Compound & Symmetry & System & Functional & Remark & Substitution energy E$_{sub}$ [eV] \\
\hline
IrTiGe & P6$_{3}$/mmc & Zr incorporated on the Ti sublattice (ZrTi), on 1 of 12 sublattice sites & DFT (PBEsol) & - & -0.05 \\
Sc$_{4}$Y$_{3}$N$_{7}$ & Imm2 & Si incorporated on the N sublattice (SiN) (site 3 of 7), on 1 of 14 sublattice sites & TM & doubtful: it includes the strain energy of another functional's geometry & 5.46 \\
Ba2YB2O6Cl & P21/m & Sr substituting for Y, 1 in 4 & r2SCAN meta-GGA & - & 4.56 \\
NaAgF2 & R-3m & Hg substituting for Na, 1 in 7 & r2SCAN meta-GGA & - & 4.76 \\
RuCu3Al6 & P3m1 & Pb substituting for Al (site 1 of 6), 1 in 18 & DFT (PBEsol) & - & 1.67 \\
Ta$_{3}$Ti$_{5}$N$_{4}$ & P4mm & O incorporated on the N sublattice (ON) (site 4 of 4), on 1 of 16 sublattice sites & SevenNet-l3i5 (machine-learned potential) & - & -0.91 \\
MoWSe$_{2}$Te$_{2}$ & P$\bar{3}$m1 & Br incorporated on the Te sublattice (BrTe) (site 2 of 2), on 1 of 16 sublattice sites & r2SCAN+rVV10 & - & -0.03 \\
Cd3Hg4STe6 & P1 & Zn substituting for Hg (site 2 of 4), 1 in 8 & SevenNet-l3i5+D3(BJ) (machine-learned potential) & - & -0.60 \\
Fr2AgAsBr6 & Fm-3m & Cs substituting for Fr, 1 in 8 & DFT (PBEsol) & - & -0.16 \\
Sc4Pd2AuIn & R-3m & Ni substituting for Pd, 1 in 8 & DFT (PBEsol) & - & 0.97 \\
InPdMg$_{5}$ & P4/mmm & Ag incorporated on the In sublattice (AgIn), on 1 of 4 sublattice sites & OFR2 & doubtful: it includes the strain energy of another functional's geometry & 0.32 \\
As2Se3 & C2/m & C substituting for As (3-fold site), 1 in 12 & PET-OMat-S (machine-learned potential) & doubtful: it includes the strain energy of another functional's geometry & 3.01 \\
Al$_{3}$Ga$_{4}$InSb$_{8}$ & Cm & As incorporated on the Sb sublattice (AsSb) (site 2 of 8), on 1 of 24 sublattice sites & r2SCAN meta-GGA & - & -0.53 \\
TlNaCs$_{2}$F$_{6}$ & Fm$\bar{3}$m & Au incorporated on the Tl sublattice (AuTl), on 1 of 4 sublattice sites & PET-OMat-S+D3(BJ) (machine-learned potential) & - & 3.86 \\
Ag2TeS2Se & Cc & Po substituting for Te, 1 in 8 & PET-MAD-S 1.6 (machine-learned potential) & - & -0.02 \\
Ag$_{2}$BeSiS$_{4}$ & I$\bar{4}$ & Ge incorporated on the Si sublattice (GeSi), on 1 of 5 sublattice sites & r2SCAN+SOC & - & 1.04 \\